Computed values

When an H atom (neighbours Ga at 1.57 Å (which has 3 O); nearest O at 2.66 and 2.68 Å) at an O vacancy holding one H (charge -1; as H on metal; the missing O was bonded to 2 In, 1 Ga and 1 Zn; nearest metals In at 1.9 Å, Ga at 1.9 Å, Zn at 2.0 Å, In at 2.7 Å and Ga at 3.6 Å) in InGaZnO4 quenched into the amorphous state at 270 K ps⁻¹ is calculated with r2SCAN (remark: such values missed their lab check, which had only other elements; a learned potential made the glass; it may ionize in a larger cell; metals trap two of the electrons, and in HSE06 such forms are almost never as stable as charge +1), the quadrupole coupling C_Q of ²H is 0.072 MHz and the field-gradient asymmetry η is 0.06.